First-principles data

crystal, space group, case, method, remark, result
Zr4WC5, R-3m, +2.4% uniaxial strain along [0001], CHGNet 0.3.0 (machine-learned potential), -, strain energy 4.765 meV/atom; uniaxial normal stress (compression negative) 5.178 GPa
orthorhombic SiS₂, "Ibam, orthorhombic", +2.4% biaxial strain in the (001) plane, SevenNet-0+D3(BJ) (machine-learned potential), -, "strain energy 2.096 meV/atom; average in-plane normal stress (+ tensile, − compressive) 0.536 GPa"
LiAlH4, I41/a, -1% uniaxial strain along [001], PET-OMAD-S+D3(BJ) (machine-learned potential), -, strain energy 0.147 meV/atom; uniaxial normal stress (compression negative) -0.599 GPa
pyrochlore Sc₂Ge₂O₇, -, +1.6% biaxial strain in the (111) plane, MACE-MPA-0 (machine-learned potential), -, "strain energy 5.358 meV/atom; average in-plane normal stress (+ tensile, − compressive) 5.054 GPa"
FeCdIn₈, "C222, orthorhombic", +3.6% shear strain between [010] and [100], MACE-MPA-0 (machine-learned potential), -, strain energy 0.416 meV/atom; tangential stress 0.141 GPa
NbRu, P4/mmm, +2.4% shear strain between [110] and [001], PET-OMat-S (machine-learned potential), -, strain energy 1.370 meV/atom; tangential stress 1.152 GPa
LiBiI₄, "Imma, orthorhombic", -0.5% biaxial strain in the (001) plane, DFT-PBE, -, "strain energy 0.131 meV/atom; average in-plane normal stress (+ tensile, − compressive) -0.087 GPa"
CaMgAsI, Pmm2, +1.5% biaxial strain in the (001) plane, DFT-PBEsol, -, "strain energy 1.309 meV/atom; average in-plane normal stress (+ tensile, − compressive) 0.404 GPa"
Cs₂TeSe₂, "Cmc2₁, orthorhombic", +1.6% uniaxial strain along [010], PET-OMAD-S (machine-learned potential), -, strain energy 0.736 meV/atom; uniaxial normal stress (compression negative) 0.410 GPa
LaAl₃C₃, "P6₃/mmc, hexagonal", +2.4% biaxial strain in the (0001) plane, SevenNet-0 (machine-learned potential), -, "strain energy 12.73 meV/atom; average in-plane normal stress (+ tensile, − compressive) 6.133 GPa"
ZrNbCN, "P4mm, tetragonal", +3% uniaxial strain along [001], DFT-r2SCAN, doubtful, strain energy 15.27 meV/atom
Hg4ZnSe5, R3m, -2% uniaxial strain along [0001], MACE-MPA-0 (machine-learned potential), -, strain energy 2.196 meV/atom; uniaxial normal stress (compression negative) -1.166 GPa